Computed values

Q: What does r²SCAN give for a Be–Sc defect pair (BeAl–ScAl) in wurtzite AlN (charge +1, C1 symmetry, atom: the defect's Be, with 3 N as neighbours) (remark: a nearby empty level may soften the modes too much)?
A: The single-atom (Einstein) wavenumber (stiffest axis, with all other atoms held) is 608 cm-1, the single-atom (Einstein) wavenumber (middle axis, with all other atoms held) is 579 cm-1, the single-atom (Einstein) wavenumber (softest axis, with all other atoms held) is 403 cm-1 and the single-atom (Einstein) wavenumber (stiffest axis, with all other atoms held, 72-site cell, one k-point) is 622 cm-1.